When Ga₂CS (space group I-42d, #122) is calculated with r²SCAN, the volumetric mass density is 4.830 g cm⁻³.
We ran r²SCAN on wurtzite cadmium telluride and found that its lattice parameter a is 4.632 Å, its c lattice constant is 7.596 Å, its volumetric mass density is 5.648 g cm⁻³, its nearest-neighbor distance averaged over all atoms is 2.839 Å and its mean separation ⟨d⟩ between cadmium and its 4 closest neighbors is 2.840 Å. As measured, it has a = 4.58, c = 7.5 Å (wurtzite) and a density of 5.9 g/cm³ (wurtzite, 300 K).
When the potassium sodium sulfide KNaS (space group P6₃/mmc, #194) is calculated with HSE06, the theoretical bandgap energy is 3.28 eV.
We ran r²SCAN on the ruthenium germanide RuGe₂ (space group Pnnm, #58) and found that its min. optical phonon freq. at Γ (imag. as negative) is -74.59 1/cm.
When Sc2ZrPdPt2 (space group C2/c) (+2% biaxial strain in the (001) plane, other dimensions held) is calculated with r2SCAN+SOC, the theoretical bandgap energy is 0.00 eV.
When TiAl3-type VPd₃ (+2% biaxial strain in the (001) plane) is calculated with PBEsol+DMFT, the maximum dynamically screened moment of a d shell in the paramagnetic state is 1.232 μB, the largest instantaneous d-shell magnetic moment is 2.278 μB and the quasiparticle mass enhancement factor m*/m_b is 1.960.
We ran HSE06 on the strontium tin selenide SrSn₄Se₅ (space group Immm, #71) (-3% uniaxial strain along [010], other dimensions held) and found that its theoretical bandgap energy is 0.35 eV.
We ran HSE06+BSE on GaAlS3 (space group Cc) and found that its n at 589 nm including e–h interaction is 2.485.
When wolframite-type scandium tantalate (space group P2/c, #13) (-1% uniaxial strain along [100]) is calculated with PBEsol (remark: without LO-TO splitting), the highest phonon wavenumber at q = 0 (without LO–TO splitting) is 820 1/cm.
We ran PBEsol on the W-Co compound WCo (space group Pmma, #51) and found that its min. optical phonon freq. at Γ (imag. as negative) is 70.63 1/cm.
When the zirconium titanium oxide Zr₃TiO (space group Pm-3m, #221) is calculated with r²SCAN, the volumetric mass density is 6.248 g cm⁻³, the nearest-neighbor distance averaged over all atoms is 2.424 Å, the lattice parameter a is 4.477 Å and the ⟨d⟩ from the O site to its 6 NNs is 2.238 Å.
We ran PBEsol on LaInSi (space group P63/mmc) and found that its enthalpy of formation is -0.54 eV atom⁻¹.
When MnSeF (space group P3m1, #156) is calculated with r2SCAN+rVV10, the min. optical phonon freq. at Γ (imag. as negative) is 151.6 1/cm.
When zirconium monosilicide (space group Fm-3m, #225) is calculated with r²SCAN, the enthalpy of formation is -0.76 eV atom⁻¹. In experiments on ZrSi (phase not stated), the formation enthalpy is -155 kJ/mol (298 K).
When the potassium gold oxide K₃AuO₂ (space group Ibam, #72) is calculated with r2SCAN+D3(BJ), the enthalpy of formation is -1.16 eV atom⁻¹.
We ran AM05 on Mg5ZnS2Se2Te2 (space group P1) (remark: doubtful: it includes the strain energy of another functional's geometry) and found that its E_mix (ref. Zn₃SSeTe and Mg₃SSeTe, both Cm) is 15.59 meV per atom.
When Rb6H4IBr (space group C2/m) (on the lattice of Cs6H4IBr) is calculated with r²SCAN (remark: without LO-TO splitting), the highest phonon wavenumber at q = 0 (without LO–TO splitting) is 581 1/cm.
We ran PBEsol on the Ni-Au-In compound Ni₂AuIn₃ (space group Cmmm, #65) and found that its density of states within about 0.2 eV of the Fermi energy is 0.500 states/eV per atom, its VRH shear modulus G is 45.09 GPa, its polycrystalline Young's modulus (Hill) is 119.3 GPa, its free-carrier plasma energy averaged over all directions is 5.135 eV, its product of resistivity and electron mean free path, averaged over directions is 12.13 10⁻¹⁶ Ω m² and its Poisson's ratio (Voigt–Reuss–Hill average) is 0.323.
We ran PBEsol on tellurium (space group Pm-3m, #221) (remark: doubtful) and found that its resistivity ρ at 300 K is 16.1 μΩ-cm.
We ran SCAN on the titanium manganese rhodium germanide TiMnRhGe (space group F-43m, #216) and found that its CBM effective mass is 3.26 m0.
When Ca2PoTe (space group P4/mmm) is calculated with r²SCAN, the ε(0) is 12.2.
We ran HSE06 on the copper oxide Cu₃O (space group P6₃22, #182) (on the lattice of Cu3N) and found that its theoretical bandgap energy is 0.00 eV.
We ran PET-OMAD-S (machine-learned potential) on Ga₃Bi₃Te₄Se₂ (space group P-1, #2) and found that its enthalpy of formation is -0.24 eV atom⁻¹.
We ran HSE06 on CsRbGeCl₄ (space group I4mm, #107) and found that its volumetric mass density is 3.054 g cm⁻³, its nearest-neighbor distance averaged over all atoms is 2.846 Å, its lattice parameter a is 5.267 Å, its c lattice constant is 16.97 Å and its nearest-neighbor distance averaged over Cl atoms is 2.665 Å.